Simulation summary

At the r²SCAN+rVV10 level, wurtzite GaN with 8.33% B on the cation sublattice ((0001) film at +3% biaxial strain, one quasi-random Ga44B4N48 cell, lowest unconstrained path found for polarization reversal in 48 formula units) shows a volume per cation site (at the transition state) of 22.81 Å³, a c/a ratio (at the transition state) of 1.579 and a calculated band gap (at the transition state) of 2.1 eV.
At the r²SCAN+rVV10 level, wurtzite Al0.83Sc0.17N with Gd on 2.08% of the cation sites (stress-free, one quasi-random Al39Sc8GdN48 cell, lowest unconstrained path found for polarization reversal in 48 formula units) (remark: 4f levels left out) shows a volume per cation site (at the transition state) of 22.53 Å³, a c/a ratio (at the transition state) of 1.581 and a calculated band gap (at the transition state) of 3.6 eV.